r2SCAN gives AlGaHgTe₃Se in P1 a volume of 31 Å³ per atom.